## MgRuGa (Amm2)
r²SCAN+D3(BJ)-ATM results
volume: 15 Å³ per atom

## InSnO3 (No. 162)
SevenNet-l3i5 (machine-learned potential) results
C44: 9.68 GPa
Poisson's ratio (Voigt–Reuss–Hill average): 0.356
longitudinal sound speed in the polycrystalline material: 4.336 km/s
shear sound speed (polycrystalline): 2.050 km/s
elastic-constant Debye temperature T_D: 262.9 K

## 2H-LiTaS2, ε_[1-100] = -1%, uniaxial
r²SCAN results
a-axis length: 3.324 Å
lattice parameter c: 12.92 Å
ρ_calc: 6.725 g/cc
mean NN distance: 2.495 Å
shortest S–neighbor distance in the first coordination shell: 2.484 Å
maximum first-shell S–neighbour separation r_max: 2.541 Å

## URe2 (Cmcm)
HSEsol results
density of states N(E) averaged over approximately E_F ± 0.4 eV: 0.961 states/eV per atom

## HoOF (R-3m)
TASK results
maximum local spin moment: 3.870 Bohr magnetons

## LaZr2Ge (No. 63)
MACE-MPA-0 (machine-learned potential) results
shear modulus (VRH average): 25.65 GPa
polycrystalline Young's modulus (Hill): 67.31 GPa
Poisson's ratio (Voigt–Reuss–Hill average): 0.312
longitudinal sound speed in the polycrystalline material: 3.787 km/s
shear sound speed (polycrystalline): 1.979 km/s
elastic-constant Debye temperature T_D: 225.5 K

## Fe2Pd9Bi (I4/mmm), I4/mmm order with 67% unlike pairs
SevenNet-l3i5 (machine-learned potential) results
remark: not the ground state
ΔH_f: -0.1 eV/atom

## Ba2TiGeO6 (No. 123)
r²SCAN results
ΔH_f: -2.9 eV/atom

## SRO327 (No. 139), under +3.6% shear between [110] and [001]
GGA-PBEsol results
net magnetic moment μ: 0.3 Bohr magnetons per atom

## BaP2HfO6 (R-3)
MACE-MPA-0+D3(BJ) (machine-learned potential) results
remark: doubtful: it relaxed to a cell whose proportions differ from the given one's by over 8%
compression modulus: 76 GPa

## C26H12Cl4GaSe14 (No. 11)
r²SCAN+D3(BJ) results
remark: doubtful: the average over energy may be far from the value at the Fermi level itself, and can even change the other way
density of states N(E) averaged over approximately E_F ± 0.4 eV: 0.053 states/eV per atom

## Ti7C2N5 (C2/m)
TPSS results
density of states N(E) averaged over approximately E_F ± 0.4 eV: 0.376 states/eV per atom

## AuHg2InS4 (No. 8)
PET-MAD-S 1.6 (machine-learned potential) results
remark: without LO-TO splitting
highest phonon wavenumber at q = 0 (without LO–TO splitting): 320 1/cm

## MgPbMo2O8 (I-4)
DD-RSH-CAM results
calculated direct band gap: 4.551 eV

## VTe2 (P-3m1)
LDA results
remark: doubtful: the cell is unstable against strain in DFT
C44: 21.57 GPa
Poisson's ratio (Voigt–Reuss–Hill average): 0.231

## PbZnSSe (No. 186), fixed HgZnSSe cell
HSE06 results
calculated direct band gap: 1.202 eV